When the gas-phase reaction CH3CH(CH3)NCHCH3 → CH3CHNCHCH3 + CH3 is calculated with optB88-vdW//PBE0-D3(BJ) (remark: not checked against measurements), the enthalpy change for the reaction at 298 K is 294.7 kJ mol⁻¹.
When a C atom (bonded to 3 H and Al; one of 2 alike) of intact adsorbed AlMe2(OiPr) on bare Si(100) p(2×2) surface with tilted dimers (0.85 nm⁻² coverage) is calculated with PBEsol ΔSCF on r2SCAN+rVV10 geometries (remark: not checked against measurements; at best metastable, as a reacted form is lower), the chemical shift of the carbon 1s binding energy relative to carbon bound to 3 H and Al in dimethylaluminium isopropoxide vapour is -1.32 eV.
We ran DFT-PBEsol on the Σ21 (4-21)[11-2] symmetric tilt grain boundary in diamond-cubic Ge (remark: not checked against measurements) and found that its work of separation into two free surfaces is 1.58 J m-2.
We ran ωB97M-V//ωB97X-D3(BJ) on the gas-phase dissociative electron attachment e⁻ + Zr(vinyl)Cl3 → Zr(vinyl)Cl2⁻ (rearranged) + Cl (remark: not checked against measurements) and found that its thermochemical threshold Eth(0 K) is 2.58 eV.
When the reaction O-[C6H11]* + HfCl4 → O-HfCl3* + [C6H11]Cl at a full inhibitor layer of 3-hexyne (bound by hexyne + H* → C6H11*; 2.5 per nm²), less one molecule per cell, on amorphous HfO2 with 6.7 OH/nm² (1.19 nm² supercell, gas pressure 10 Pa) is calculated with transition-state theory on HSE06-D3(BJ)//r2SCAN+rVV10 (remark: not checked against measurements; one patch of a glass that a learned potential made; with estimated vibrations), the log10[k(250 °C)/s⁻¹] for the adsorbed precursor state reacting is -7.1.
When CH2CHCHCH2_ads on ruthenium (10-15) is calculated with rev-vdW-DF2, the shortest C–Ru bond length between adsorbate and surface is 2.12 Å and the d_max(C-C) within the adsorbate is 1.45 Å.
When the reaction [C5H7O2]* + Ru(tmm)(CO)3 → [C5H7O2]Ru(tmm)(CO)2* + CO (Ru(tmm)(CO)3 = tricarbonyl(trimethylenemethane)ruthenium) at a full inhibitor layer of acetylacetone (enol) (bound by Hacac → C5H7O2* + H*; 2.6 per nm²), less one molecule per cell, on bare C54-phase TiSi2(001) (simulation cell cross-section 1.57 nm²) is calculated with r2SCAN+rVV10 (remark: not checked against measurements; the slab has a lower form; the top may be a constrained point on the way into the layer), the apparent barrier (transition state vs. separated reactants) is 0.24 eV.
We ran DFT-r2SCAN on an O atom (bonded to 4 In at 2.14 to 2.40 Å) in InGaZnO4 in the amorphous state (non-defective cell, melt-quench realization 8) (remark: such values missed their lab check; a learned potential made the glass) and found that its ¹⁷O C_Q is -1.82 MHz and its quadrupolar asymmetry parameter ηQ is 0.81.
We ran DD-RSH-CAM on Sc substituting for Ti (Sc_Ti) in rutile (TiO2) (remark: less sure for a partly filled d or f shell; this method missed its lab check) and found that its transition level ε(+1/-1) measured from the VBM is 0.66 eV and its transition level ε(+1/-1) measured down from the CBM is 3.42 eV.
When [Sb(C3H2O4)(OH)2(H2O)]- in aqueous media (seesaw, singlet, ligand bound by 1 carboxyl O; ligand, in any protonation state: malonate) is calculated with B3LYP-D4/C-PCM with 12 explicit outer waters, the mean Sb–O_carboxyl distance is 2.104 Å, the mean antimony–oxygen distance for coordinated OH⁻ is 2.032 Å, the mean Sb–O(water) bond distance is 2.704 Å, the total number of HBs donated to the outer solvating waters is 2 and the number of hydrogen bonds accepted from outer-sphere water molecules is 8.
We ran ωB97M-V//ωB97X-D3(BJ) on the gas-phase dissociative electron attachment e⁻ + CH2OMe → OCH3 + CH2⁻ (parent molecule: methoxymethyl radical) (remark: not checked against measurements) and found that its thermochemical threshold Eth(0 K) is 3.50 eV.
When the reaction O-H* + SiMe3(NMe2) → O-SiMe3* + HNMe2 (SiMe3(NMe2) = (dimethylamino)trimethylsilane) on Si0.5Ge0.5(100), with OH on each dimer's Si and H on its Ge, on alternate sides of the row (1.22 nm² supercell, gas pressure 10 Pa) is calculated with transition-state theory on optB88-vdW//r2SCAN+rVV10 (remark: r2SCAN+rVV10 missed its lab check on sticking probabilities; one random arrangement of the alloy), the log10 of the net rate per site in s⁻¹ at 150 °C, ignoring competing reactions is 2.4, the log10 of the net rate per site in s⁻¹ at 250 °C, ignoring competing reactions is 1.5, the log10 of the net rate per site in s⁻¹ at 350 °C, ignoring competing reactions is 0.9 and the log10 of the net rate per site in s⁻¹ at 450 °C, ignoring competing reactions is 0.5.
We ran a collision-limit estimate on r2SCAN-D4//PBE0-D3(BJ) on the gas-phase reaction [GaH2(NEt2)]2 → 2 GaH2(NEt2) (remark: not checked against measurements) and found that its upper-limit estimate of log10(k∞ / s⁻¹) at T = 200 °C is -0.1, its upper-limit estimate of log10(k∞ / s⁻¹) at T = 300 °C is 3.5 and its upper-limit estimate of log10(k∞ / s⁻¹) at T = 400 °C is 6.1.
We ran r2SCAN on r2SCAN+rVV10 geometries on an unsupported (101) nanosheet comprising 8 cationic layers of orthorhombic Pca21-ZrO2 (polar axis c, with 1 × (O²⁻ added on the positive face and O²⁻ taken off on the negative face) per 37 Å² cell) (remark: not checked against measurements) and found that its E(parent bulk) − E(monoclinic P21/c bulk) is 50.0 meV per cation and its ΔE_vac (P+ surface minus P− surface) is 1.22 eV.
When Cu_6 cluster on bare TaN(100) with a distorted cubic structure of the substrate (most stable configuration found, no reaction with the surface) is calculated with DFT-PBEsol (remark: the same calculation in r2SCAN+rVV10 missed its lab check; a soft, vacancy-free slab, unlike the real crystal), the Eb = [n E_adatom/slab − E_cluster/slab − (n − 1) E_slab]/n is 0.85 eV, the single-atom removal energy, referenced to an isolated adatom on the surface is 1.28 eV, the E_form per atom (vs. bulk metal) is 0.84 eV, the mean adsorption energy per atom relative to free atoms (positive = exothermic) is 3.24 eV, the energy required to break up into separate 4- and 2-atom clusters on the surface is 1.18 eV and the energy required to break up into separate 3- and 3-atom clusters on the surface is 1.28 eV.
When Mo growth on Mo(110) by thermal ALD, half-cycle A: MoOCl3, half-cycle B: CH3OH (doses: 10 Pa for 2 s then 100 Pa for 10 s, with 5 s purges) is calculated with a mean-field microkinetic model on r2SCAN+rVV10//rev-vdW-DF2 (worse than guessing on published processes) (remark: this model missed its lab check; saturation is unsure, as dense layers rebuild the surface; no growth of Mo, with solid MoO2 favoured; that may be false, as this functional puts deposition too far uphill), the net areal density of Mo atoms added per cycle at 200 °C is 0.00 atoms/nm², the net areal density of Mo atoms added per cycle at 300 °C is 0.00 atoms/nm² and the net areal density of Mo atoms added per cycle at 400 °C is 0.00 atoms/nm².
We ran r2SCAN-D4//ωB97X-D3(BJ) on the gas-phase dissociative ionization e⁻ + CH2=CF → CF + CH2⁺ + 2 e⁻ (parent molecule: 1-fluorovinyl radical) (remark: not checked against measurements) and found that its thermochemical threshold Eth(0 K) is 15.96 eV.
We ran optB88-vdW//rev-vdW-DF2 on the reaction Ir(MeCp)(cod)* + O* → Ir(cod)* + cyclo[C(CH3)(O)CHCHCHCH]* on Ir(111) (cod: 1,5-cyclooctadiene) (remark: this method puts whole depositions too far uphill) and found that its reaction energy E_rxn, non-interacting separate adsorbates is -2.36 eV.
When gallium-doped Hf0.5Zr0.5O2 in the polar Pca2_1 phase, Ga on 6.25% of cation sites with compensating V_O on 1.56% of O sites ((111) epitaxial film, +1% biaxial strain, alloy modeled by one Hf15Zr15Ga2O63 SQS) is calculated with DFT-r2SCAN (remark: not checked against measurements), the ⟨ε^S⟩, static relative permittivity is 25.6, the static dielectric constant normal to the film at fixed strain is 25.9, the mean electronic dielectric constant is 4.80, the long-axis (a) static dielectric constant, strain-clamped is 20.8, the strain-clamped static dielectric constant εbb is 27.4 and the static dielectric constant parallel to the polarization axis c at constant strain is 28.6.
When the TaCl4 + Cl⁻ channel of DEA to gaseous TaCl5 is calculated with PBE0-D3(BJ)//ωB97X-D3(BJ) (remark: not checked against measurements), the thermochemical threshold Eth(0 K) is 0.12 eV.
We ran binary-encounter-Bethe (BEB) theory on Hartree-Fock orbitals with an ωB97M-V threshold on gaseous GaH(PH3) (name: hydrido(phosphine)gallium) (remark: not checked against measurements) and found that its total ionisation cross section σ_ion for 50 eV electrons is 9.05 Å², its total ionisation cross section σ_ion for 70 eV electrons is 9.02 Å², its total ionisation cross section σ_ion for 100 eV electrons is 8.38 Å², its total ionisation cross section σ_ion for 200 eV electrons is 6.34 Å², its total ionisation cross section σ_ion for 500 eV electrons is 3.72 Å² and its total ionisation cross section σ_ion for 1000 eV electrons is 2.30 Å².
When the intermediate in the aqueous cleavage of the Si-H bond of Si(OSiH3)3-H (a cluster model of silicon's native oxide) by H3PO4 (3 further explicit waters, etchant at 1 mol/L, associative path; at this point: adduct) is calculated with B3LYP-D4/C-PCM, the Si-H bond distance (bond to the leaving group) is 1.475 Å.
When gaseous SiCl2Br (name: bromodichlorosilyl radical) is calculated with PBE0-D3(BJ)//ωB97X-D3(BJ), the AIE is 7.85 eV.
We ran PBE0-D3(BJ) on r2SCAN+rVV10 geometries on one CH4 molecule in amorphous SiO2 of low density (at one cell's lowest site, centred 3.45 Å from the nearest atom of the undisturbed glass, closest contact H to O 2.72 Å) (remark: not checked against measurements; the glass is a bond-switching model) and found that its ΔE_sol (free gas → dissolved state, negative if exothermic) is -0.32 eV.
When a C atom (in C2H6Al; bonded to 3 H and Al; one of 2 alike) of reacted AlMe3 (split into C2H6Al (on O) and CH3 (on Al)) on amorphous Al2O3 with 7.2 OH per nm² (coverage 0.90 per nm²) is calculated with r2SCAN on r2SCAN+rVV10 geometries (remark: one small patch, and a learned potential made the glass; the surface is metastable, as it has a lower form; other products may be lower), the initial-state Bader charge of C (no core hole) is -0.64 e, the QTAIM charge of C in the presence of the core hole, including the hole's charge is -1.33 e, the ΔN_Bader of the adsorbate (core-hole state minus ground state, overestimates charge transfer) is 0.11 and the range of initial-state C 1s core-level shifts among like atoms (max − min) is 0.16 eV.
We ran DFT-HSE06 on an N vacancy near the interface of Si2N2O on Si(001) (0.4 Å into the Si from interface 2, at a site bonded to 3 Si) (remark: one site in one model; this method missed its lab check) and found that its effective correlation energy U_eff at charge state 0 is -0.39 eV.
When Ge substituting for N (Ge_N) in α-GaN (spin magnetic moments of 2 and 1 μB in charge states +1 and 0, respectively) is calculated with DFT-HSE06 (remark: such barriers missed their lab check, and real ones can be far lower), the activation barrier for capture of an electron at charge +1, Marcus model is 0.84 eV and the Marcus hole-capture barrier, q = 0 is 0.29 eV.
When CNC(CH3)(O)NC(ads) → CNC(CH3)NC(ads) + O(ads) on the Rh(111) surface is calculated with harmonic transition-state theory on RPBE//rev-vdW-DF2, the base-10 logarithm of the forward reaction rate constant in s⁻¹ at 200 °C is 9.6, the base-10 logarithm of the forward reaction rate constant in s⁻¹ at 300 °C is 10.2, the base-10 logarithm of the forward reaction rate constant in s⁻¹ at 400 °C is 10.7 and the lg(k_rev/s⁻¹) at 300 °C, site-normalised, unit coverages is -3.6.
When gas-phase bond cleavage in HNO⁻ yielding NO + H⁻ is calculated with ωB97M-V//ωB97X-D3(BJ) (remark: not checked against measurements), the 0 K dissociation energy is 1.61 eV.
We ran r2SCAN+rVV10 on wurtzite AlN alloyed with Gd at 16.7% of the cation sites ((0001) epitaxial film, -2% biaxial strain, alloy modeled by one Al40Gd8N48 SQS) (remark: not checked against measurements) and found that its a-axis lattice constant is 3.163 Å and its c is 5.183 Å.
When C at the coincidence interface of Ru(0001) with β-Si3N4(0001) (one solute atom per 1.58 nm², matched at 25:3 surface cells, rotated by 30°, Si3N4 strained by 2.6% and 2.6%) is calculated with RPBE (remark: the same calculation in r2SCAN missed its lab check; an idealized interface, with no sites tried inside the Si3N4), the Rice-Wang change in cleavage work per impurity atom (negative when embrittling), impurity left on the Ru side of the cleaved interface is -0.43 eV.
When the aqueous cleavage of the Si-O bond of Si(OH)3-OTi(OH)3 (a cluster model of a silicate of Ti) by HF with H3O⁺ (3 further explicit waters, etchant at 1 mol/L, its parts already together, associative path) is calculated with ωB97M-V/C-PCM//B3LYP-D4 (remark: this method missed its lab check; includes the metal's uptake of water; the metal may hold too few waters; forms with a further bridge, which can be much lower, were left out), the free energy of the pre-reaction complex with respect to the isolated reactants at 25 °C is 18.0 kJ mol⁻¹, the G_rel of the 1st TS (forming Si–F bond, 25 °C, zero at separated reactants) is 46.5 kJ mol⁻¹, the ΔG of the first intermediate (adduct) vs. separated reactants at 25 °C is 16.4 kJ mol⁻¹, the relative Gibbs energy of TS2 (hydrogen transfer, 25 °C, separated reactants as zero) is 17.6 kJ mol⁻¹, the relative free energy at 25 °C of the adduct formed as the second intermediate, with the sum of the isolated reactants set to zero is 8.1 kJ mol⁻¹ and the G_rel of the 3rd TS (H transfer, T = 25 °C, zero at separated reactants) is 43.0 kJ mol⁻¹.